Calculated properties

According to HSE06, pyrochlore La2Hf2O7 has a computed band gap of 5.99 eV. As measured, La2Hf2O7 (pyrochlore, Fd-3m) has an optical gap of 5.55 eV (film, indirect, annealed at 950 C, transmittance Tauc plot).

At the r2SCAN+D3(BJ)-ATM level, GaVO4 (I41/amd) (on the lattice of ScVO4) shows a computed band gap of 2.66 eV.

According to evGW@r2SCAN, Zn3CdSSe2Te (Cm) has a computed band gap of 2.30 eV.

According to r2SCAN+SOC, ScSn (Cmcm) has a computed band gap of 0.00 eV.

At the HSE06 level, Sr2AgZn (Amm2) shows a computed band gap of 0.00 eV.

According to RS-DDH, KRb4CuO2Se (P4/mmm) has a computed band gap of 3.27 eV.

At the r2SCAN level, MgZn2Se3 (P3m1) shows a computed band gap of 2.11 eV.

According to HSE06, NaRa2O6Br (Fm-3m) (on the lattice of NaRa2O6I) has a computed band gap of 2.68 eV.